Computed values

| Compound | Case | Functional | Remark | Overall permeation barrier along the optimal minimum-energy path (MEP) through the glass, referenced to the isolated gas species [eV] |
|---|---|---|---|---|
| TiSi₂O₆ with an amorphous structure | one Ar atom, at one cell's bottleneck, in a ring of 3 Ti, 4 Si and 7 O atoms, centred 2.19 Å from the nearest atom of the undisturbed glass, closest contact Ar to O 2.59 Å | PBE0-D3(BJ) on r²SCAN+rVV10 geometries | not checked against measurements; a learned potential made the glass | 1.52 |